Compound & System & Method & Remark & E − E_VBM of the second-lowest minority-spin Ta d level in the conduction band, band average [eV] & Lower band edge of the second-lowest Ta d minority-spin level in the CB above the VB edge [eV] & top of the second-lowest minority-spin Ta d level in the conduction band above the valence band edge [eV] & Occupancy of the second-lowest spin-minority Ta d band inside the conduction band [%] & Tantalum fraction of the second-lowest minority-spin Ta d-derived level in the conduction band [%] \\
\hline
HfS2(P-3m1):Ta_Hf 11.1%, 1.7×10²¹ cm⁻³ & bulk layered crystal, periodic array of neutral dopants, at the undoped r2SCAN+rVV10 lattice, no spin-orbit coupling & HSE06 on r²SCAN+rVV10 geometries & not checked against measurements; its carriers are neither clearly free nor bound & 3.99 & 3.91 & 4.07 & 0.0 & 34 \\